Computed values

* bare Au(111), ordered monolayer of the sulfonic acid C8H18O3S (R-SO3H → RSO3* + ½ H2, R = octyl), 3.92 molecules per nm², 2 per cell: optB88-vdW on rev-vdW-DF2 geometries (remark: not checked against measurements; noisy by about 0.05 eV; without the herringbone reconstruction) work function of the uncoated surface 5.51 eV
* bare WC(0001), ending in W, ordered monolayer of the carboxylic acid C11H5F17O2 (R-COOH → RCOO* + ½ H2, R = 1H,1H,2H,2H-perfluorodecyl), molecular coverage 3.42 nm⁻², 1 per periodic cell: BEEF-vdW on rev-vdW-DF2 geometries (remark: not checked against measurements) work function of the uncoated surface 5.09 eV
* bare (110)-oriented niobium surface, ordered monolayer of the carboxylic acid C9H18O2 (R-COOH → RCOO* + ½ H2, R = octyl), molecular coverage 4.34 nm⁻², 1 per periodic cell: rev-vdW-DF2 (remark: not checked against measurements) work function of the uncoated surface 4.68 eV
* bare (111)-oriented nickel surface, ordered monolayer of the amine C10H6F17N (R-NH2 → RNH2*, R = 1H,1H,2H,2H-perfluorodecyl), molecular coverage 2.75 nm⁻², 1 per periodic cell: optB88-vdW on rev-vdW-DF2 geometries (remark: not checked against measurements; noisy by about 0.05 eV) work function of the uncoated surface 5.38 eV
* bare (100)-oriented copper surface, ordered monolayer of the carboxylic acid C7HF5O2 (R-COOH → RCOO* + ½ H2, R = pentafluorophenyl), molecular coverage 2.63 nm⁻², 1 per periodic cell: optB88-vdW on rev-vdW-DF2 geometries (remark: not checked against measurements; noisy by about 0.05 eV) work function of the uncoated surface 4.83 eV
* bare (111)-oriented aluminum surface, ordered monolayer of the carboxylic acid C13H26O2 (R-COOH → RCOO* + ½ H2, R = dodecyl), molecular coverage 4.15 nm⁻², 2 per periodic cell: optB88-vdW on rev-vdW-DF2 geometries (remark: not checked against measurements; noisy by about 0.05 eV) work function of the uncoated surface 4.21 eV
* unmodified TiN (100) surface, ordered monolayer of C6H6O (R-OH → RO* + ½ H2, R = phenyl), molecular coverage 3.2 nm⁻², 2 per periodic cell: BEEF-vdW on rev-vdW-DF2 geometries (remark: not checked against measurements) work function of the uncoated surface 3.14 eV
* bare Ir(111), ordered monolayer of the thiol C6HF5S (R-SH → RS* + ½ H2, R = pentafluorophenyl), 3.14 molecules per nm², 2 per cell: optB88-vdW on rev-vdW-DF2 geometries (remark: not checked against measurements; noisy by about 0.05 eV) work function of the uncoated surface 5.78 eV
* bare RuO2(110), ordered monolayer of the phosphonic acid C6H7O3P (R-PO(OH)2 → RPO3H* + H*, R = phenyl, H* on a surface anion), 2.55 molecules per nm², 1 per cell: optB88-vdW on rev-vdW-DF2 geometries (remark: not checked against measurements; r2SCAN+rVV10's magnetism here may be an artefact; noisy by about 0.05 eV) work function of the uncoated surface 5.75 eV
* bare (110)-oriented tantalum surface, ordered monolayer of the phosphonic acid C11H25O3P (R-PO(OH)2 → RPO3H* + ½ H2, R = undecyl), molecular coverage 4.35 nm⁻², 1 per periodic cell: optB88-vdW on rev-vdW-DF2 geometries (remark: not checked against measurements; noisy by about 0.05 eV) work function of the uncoated surface 4.99 eV
* unmodified RuAl (110) surface, ordered monolayer of the alkyne C20H38 (R-C≡CH → RCC* + ½ H2, R = octadecyl), molecular coverage 3.19 nm⁻², 2 per periodic cell: optB88-vdW on rev-vdW-DF2 geometries (remark: not checked against measurements; r2SCAN+rVV10's magnetism here may be an artefact; noisy by about 0.05 eV) work function of the uncoated surface 4.92 eV
* bare (110)-oriented tungsten surface, ordered monolayer of the carboxylic acid C12H25NO2 (R-COOH → RCOO* + ½ H2, R = 11-aminoundecyl), molecular coverage 4.72 nm⁻², 1 per periodic cell: rev-vdW-DF2 (remark: not checked against measurements) work function of the uncoated surface 5.07 eV
* bare (111)-oriented rhodium surface, ordered monolayer of the amine C10H6F17N (R-NH2 → RNH2*, R = 1H,1H,2H,2H-perfluorodecyl), molecular coverage 2.68 nm⁻², 1 per periodic cell: optB88-vdW on rev-vdW-DF2 geometries (remark: not checked against measurements; noisy by about 0.05 eV) work function of the uncoated surface 5.46 eV
* bare (111)-oriented silver surface, ordered monolayer of the thiol C11H24OS (R-SH → RS* + ½ H2, R = 11-hydroxyundecyl), molecular coverage 4.63 nm⁻², 1 per periodic cell: rev-vdW-DF2 (remark: not checked against measurements) work function of the uncoated surface 4.77 eV
* bare θ-TaN(0001), ending in Ta, ordered monolayer of the carboxylic acid C5H10O2 (R-COOH → RCOO* + ½ H2, R = butyl), molecular coverage 4.48 nm⁻², 1 per periodic cell: r2SCAN+rVV10 on rev-vdW-DF2 geometries (remark: not checked against measurements) work function of the uncoated surface 5.25 eV
* bare (111)-oriented platinum surface, ordered monolayer of the carboxylic acid C13H23F3O2 (R-COOH → RCOO* + ½ H2, R = 12,12,12-trifluorododecyl), molecular coverage 3.75 nm⁻², 1 per periodic cell: optB88-vdW on rev-vdW-DF2 geometries (remark: not checked against measurements; noisy by about 0.05 eV) work function of the uncoated surface 6.00 eV